HSE06 hybrid DFT run on TcP3 [Pnma] finished: calculated band gap = 0.94 eV